Simulation summary

r2SCAN run on tetragonal La2ThIn in P4/mmm finished: ρ = 8.18 g cm⁻³, formation energy with respect to competing phases = 83 meV atom⁻¹, E_coh per atom = 4.34 eV atom⁻¹, electronic density of states at the Fermi level N(E_F) = 1.33 per eV per atom
HSE06 run on monoclinic SrZnGe2O6 in C2/m finished: magnetization M = 0.0 Bohr magnetons per atom